First-principles data

Mg2Hf2Ir3 (R-3m, no. 166) by r2SCAN → plasma energy 4.13 eV, √⟨v_F²⟩ 4.86 ×10⁵ m/s, λ × ρ0 15.0 ×10⁻¹⁶ Ω m², minimum plasma frequency 3.26 eV, plasma frequency along the direction where it is highest 4.51 eV, best-axis ρλ 13.0 ×10⁻¹⁶ Ω m²